Task: estimate the r²SCAN with semicore states result for a Ga atom (bonded to 4 O at 1.83 to 1.87 Å) in low-density amorphous InGaZnO4 (5.24 g/cm³) (pristine, quenched model 4) (remark: such values missed their lab check; a learned potential made the glass).
Answer: ⁷¹Ga quadrupolar coupling constant C_Q 12.3 MHz